[a search for hops corrected in HSE06 (with a learned potential, which alone relaxed some or all structures)] Ba2HfTiO6 in P4mm, ion: O, by: vacancy, directions: 3: HSE06 migration energy for three-dimensional vacancy-mediated O diffusion = 1.49 eV
[DFT (r2SCAN)] CdAlBiTe in R3m, (11-20) surface (remark: on (11−20), next to Al and Bi): r2SCAN activation energy for H2 dissociation from the gas phase = 0.981 eV, adsorption energy ΔE_ads of H2 dissociated into neighboring fragments, calculated with r2SCAN = 0.19 eV, transition-state energy ETS for dissociative adsorption of H2 (r²SCAN) = 0.98 eV
[DFT (r2SCAN)] grattarolaite (Fe3O3(PO4)), (11-20) surface plane: γ_surf = 1.04 J/m²
[DFT (r2SCAN)] Al3SeS3 in I-43m: shear modulus = 43 GPa, elastic modulus (E) = 107 GPa
[hybrid DFT (HSE06)] 3R-Lu2CCl2: calculated energy band gap = 1.70 eV
[r2SCANh] Zn7Sn(O2)8 in R-3: ΔHf = -0.78 eV/atom
[DFT (r2SCAN)] LaPd2In in P6_3/mmc: bulk modulus B0 = 88 GPa
[r2SCAN+rVV10] Sc6Os7Al16 in Fm-3m: shear modulus = 87 GPa, elastic modulus (E) = 220 GPa
[DFT (r2SCAN)] (0001) tantalum digermanide surface in P6_222: adsorption energy of intact H2 (r²SCAN) = -0.62 eV
[HSE06, as a correction to r2SCAN+rVV10] (110) chalcopyrite lithium aluminum telluride surface, atoms: as cut: ionization energy I from DFT-HSE06 = 5.59 eV, electron affinity (EA) from the HSE06 hybrid functional = 2.65 eV
[r2SCANh] Cu16Zn8Ge8OS31 in Cm: calculated energy band gap = 1.41 eV
[DD-r2SCANH with spin-orbit coupling] Ba2Lu2O5 in Pbam: offset of the lowest direct gap above the band gap computed with DD-r²SCANH = 0.15 eV
[DD-r2SCANH with spin-orbit coupling] CuPt-ordered InGaP2: calculated energy band gap = 1.60 eV; vs measured: band gap 1.85 eV (CuPt-ordered, 298 K, ordered alloy, smallest gap observed)
[DFT (r2SCAN)] Cu2HgSiSeS3 in Cm: electronic contribution to the dielectric constant from r2SCAN = 8.63
[r2SCAN+U] CaFe2O4 in Cmcm, (130) surface: γ_surf = 0.89 J/m²
[HSE06 with spin-orbit coupling where it matters, averaged at 300 K, over all directions] CdAl4Sb4S in R3m: average hole effective mass (HSE06) = 0.30 mₑ
[DFT (r2SCAN)] Mg5TeSe4 in I-4m2: ΔHf = -1.38 eV/atom
[hybrid DFT (HSE06)] Cu2InAlSe4 in I-4: calculated min. direct gap = 1.50 eV, crystal density = 5.19 g/cm^3, formation energy ΔEcp relative to the most competing phases = 3 meV/atom
[RPBE] (0001) ScNi5 surface in P6/mmm, slab: large: E_ads(S) from RPBE = -2.18 eV
[r2SCANh] CdSiN2 in Pna21: calculated energy band gap = 2.73 eV
[DFT (r2SCAN)] tricopper silicide in P6_3/mmc, Cu_{i}: interstitial copper binding energy = -2.55 eV, relaxation volume of one Cu interstitial = 21.6 Å3, change in total magnetization of the cell upon insertion of one Cu atom = 0.00 Bohr magnetons
[DFT (r2SCAN)] BaV3O8 in P21/m, (10-1) surface: anion-site hydrogen adsorption energy ΔE_ads = -0.18 eV
[r2SCAN+rVV10] (100) Ag8Cd3HfGe4Te12Se4 surface in Cm: γ_surf = 0.34 J/m²
[DFT (r2SCAN)] La2ZnO4 in Pnma, Fe_{i} (remark: with one Zn atom pushed out of its site): relaxation volume of one Fe interstitial = 15.8 Å3